DFT results

r2SCAN gives ScZr3S4 (Pm-3m) an enthalpy of formation of -1.7 eV/atom.

HSE06+BSE predicts that gallium orthoniobate (GaNbO4) (C2/m) has a binding energy Eb of the lowest-energy direct exciton of 1.017 eV, an EX (lowest bright state) of 4.781 eV and a 589 nm refractive index with excitonic contributions included of 2.147.